DFT results

formula  system  theory  remark  electronic reaction energy ΔEr [eV]  Gibbs free energy of reaction at 200 °C and 1 bar partial pressure of each gas [eV]  Gibbs free energy of reaction at 300 °C and 1 bar partial pressure of each gas [eV]  Gibbs free energy of reaction at 400 °C and 1 bar partial pressure of each gas [eV]
reaction Mo((CH3)3CN)2(N(CH3)2)2(g) + 9 H2(g) → Mo(s) + 2 N2(g) + 12 CH4(g)  -  RPBE//rev-vdW-DF2  this method missed its lab check, putting depositions too far uphill  -9.77  -12.28  -12.96  -13.59
reaction Ir(C2H4)2Cp(g) + 1/4 CH3OH(g) → Ir(s) + CpH(g) + 2 C2H4(g) + 1/4 CO(g)  -  optB88-vdW//rev-vdW-DF2  this method missed its lab check, putting depositions too far uphill  0.22  -1.44  -1.76  -2.07
reaction Rh(C2H4)2(acac)(g) + 3/4 chd(g) → Rh(s) + 5/4 C6H6(g) + 2 C2H4(g) + 2 CO(g) + 11/4 H2(g)  acac: acetylacetonate, chd: 1,3-cyclohexadiene  RPBE//rev-vdW-DF2  this method missed its lab check, putting depositions too far uphill  2.32  -2.65  -3.52  -4.38
the reaction Ru(CH2CHCHCH2)(PhEt)(g) + 24 H2O(g) → Ru(s) + 12 CO2(g) + 32 H2(g)  PhEt: ethylbenzene  r²SCAN+rVV10//rev-vdW-DF2  this method missed its lab check, putting depositions too far uphill  13.29  -2.00  -4.01  -6.11